CsTlOsO4 (space group I-4)
functional: r2SCAN+rVV10
n-type DOS effective mass: 4.7 mₑ
effective conduction band density of states (300 K): 2.5e+20 cm^-3
energy separation between the two lowest conduction bands: 0.44 eV
hole effective mass: 26 mₑ
density-of-states mass md* for holes: 18 mₑ
effective DOS Nv (T = 300 K): 2e+21 cm^-3

FrClF4 (space group Immm)
functional: r²SCAN
E above hull: 0.0 meV atom⁻¹
theoretical density: 4.66 g cm⁻³
ΔHf (incl. SOC): -1.528 eV per atom

Eu2As6O11 (space group P1)
functional: r²SCAN
total magnetic moment per atom: 0.74 Bohr magnetons per atom

Fe2V4O13 (space group P2_1/c)
functional: r2SCAN+U
electron effective mass at 6° from the c axis: 4.3 mₑ
me* along b: 17 mₑ
CB effective mass me* at 6° from the a* direction: 31 mₑ